Formula  Symmetry  Method  Remark  Conduction-band effective mass [m₀]
Sr2B2S5  P1  DFT-r2SCAN  doubtful  1.99
Ca2ZnAsSb  Cmc21  DFT (LDA)  -  0.26
Mg4Cd2TeSe5  P1  DFT-PBEsol  -  0.15
ordered CdS0.25Se0.5Te0.25  R3m  MN15-L  -  0.10
CaSnP2O8  C2/m  r2SCAN+D3(BJ)-ATM  -  0.66
ScGaCO  R-3m  DFT-r2SCAN  -  0.69
BaSrCa2Sb2O  I4mm  WC  -  0.16
ordered Mg0.8Zn0.2O  C2/m  DFT-PBEsol  -  0.32